Calculated properties

- SbAsO4 in P21/m, #11, two-dimensional crystal, 1 layer: rev-vdW-DF2 electron affinity (EA) 3.5 eV